Calculated properties

the gas-phase protolysis SiBr3Cl + HCl → SiBr2Cl2 + HBr was studied in CCSD(T)//ωB97X-D3(BJ), where its reaction enthalpy at 298 K equals -5.1 kJ/mol.

A free-standing 0.46 nm thick (010) film of RhSi (space group Pnma) (3 atomic layers) was studied in RPBE on rescaled r2SCAN geometries (remark: this method missed its lab check on elements' work functions), where its work function equals 4.72 eV.

the gas-phase oxidative addition TaHCp2 + SiH4 → TaH2(SiH3)Cp2 was studied in ωB97X-D3(BJ), where its transition-state entropy at 298 K and 1 bar (relative to the separated reactants, triplet path, step 1 of 2) equals -143.2 J/(mol K) and its zero-point contribution to the transition-state enthalpy (relative to the separated reactants, triplet path, step 1 of 2) equals 4.7 kJ/mol.

Within RPBE//r2SCAN+rVV10, the reaction 1/2 Cl2(g) → Cl(surface) on initially bare 4H-SiC(11-20), after adsorbing 18.6 Cl per nm² (1.07 nm² cell) (remark: r2SCAN+rVV10 missed its lab check on metals; a rebuilt layer, which a real surface needn't reach) is found to have a mean reaction energy (from zero up to this coverage) of -1.09 eV and a mean reaction energy (from 14.9 per nm² up to this coverage) of 0.23 eV.

Ni on Ti's site in rutile TiO2 (space group P42/mnm) (net spin 1 μB at charge -1 and 2 μB at charge -2) was studied in HISS (remark: depends on the cell's size), where its mass-weighted displacement ΔQ between the charge states (-1/-2) equals 2.25 amu^½ Å and its largest displacement of an atom between the charge states (-1/-2) equals 0.16 Å.

Within HSE06 (partly with r2SCAN force constants) + T-matrix, interstitial Mn in α-Al2O3 (space group R-3c) (charge +3, 2 unpaired electrons) (remark: not checked against measurements; the defect's scattering is probably a little low; a charged defect's resonance can depend on the cell's size; leaves out scattering by the defect's spin or reorientation) is found to have a lowest resonant phonon-scattering frequency (sharp or broad, from the scattering phase shifts) of 6.3 THz.

Within DFT-r2SCAN, a Ti–vacancy defect pair (Ti_Si–V_N) in beta-silicon nitride (most stable configuration of each charge state) (remark: not checked against measurements) is found to have a relaxation volume (charge +1, Fermi level at the valence band top) of 1.0 Å³, a relaxation volume (charge +1, Fermi level at the conduction band bottom) of 3.3 Å³, a slope of the formation energy with tensile biaxial strain in the (001) plane (charge +1, Fermi level at the valence band top) of -4 meV/%, a slope of the formation energy with tensile strain under uniaxial stress along [100] (charge +1, Fermi level at the valence band top, minimum over orientations) of -65 meV/% and a slope of the formation energy with tensile strain under uniaxial stress along [100] (charge +1, Fermi level at the valence band top, maximum over orientations) of 53 meV/%.

Within TASK, N3≡Si• + SH near the polar-face Si3N4/GaN interface (a-Si3N4/GaN(000-1) N-face, interface 2, 5.1 Å into the a-Si3N4) (remark: one site in one model; a lower structure may be missing; the passivant also bonds to other atoms; its rebonding leaves an atom further out short of a bond; its depth differs with its charge; the same calculation in HSE06 missed its lab check) is found to have a transition level above valence band of GaN (+2/0) of 1.19 eV.

A Li–Zn defect pair (Li_Ga–Zn_Ga) in beta-gallium oxide (most stable configuration of each charge state) was studied in DFT-r2SCAN (remark: the pair may not be bound; the supercell may bias an open shell's anisotropy; not checked against measurements), where its lowest principal value of the elastic dipole (positive if it expands the crystal) (charge -2, Fermi level at the valence band top) equals 5.0 eV, its middle principal value of the elastic dipole (positive if it expands the crystal) (charge -2, Fermi level at the valence band top) equals 6.7 eV and its highest principal value of the elastic dipole (positive if it expands the crystal) (charge -2, Fermi level at the valence band top) equals 7.4 eV.

Ru(MeCp)2 adsorbed on Ru(0001) precovered with 7.5 O per nm² (1.59 nm² of surface per periodic cell) was studied in rev-vdW-DF2 (remark: this method missed its lab check on clean surfaces), where its adsorption energy (negative if bound) equals -1.38 eV and its change in adsorption energy from the clean surface (positive if weaker) equals -0.08 eV.

Within DFT-r2SCAN, the 11 non-hydroxyl O atoms (those within 4 Å of the defect) at interstitial H (charge -1; as a hydroxyl; nearest metals Ga at 2.4 Å, Zn at 2.7 Å, Ga at 2.7 Å, Ga at 3.0 Å and Zn at 3.1 Å) in non-crystalline Ga-Zn oxide of metal composition Ga:Zn = 2:1 (remark: not checked against measurements; a learned potential made the glass; metals trap two of the electrons; without the cell's charged background, about 0.2 eV higher per unit of positive charge) is found to have a mean initial-state O 1s binding-energy shift (relative to the same atoms without the defect) of -0.12 eV.

Carbon atoms inserted at random interstitial positions in cobalt aluminide (CoAl) (space group Pm-3m) (2.8 per 100 host sites, ferromagnetic initial configuration) was studied in LDA on PBEsol geometries, where its density of states at the Fermi level equals 0.61 states/(eV atom).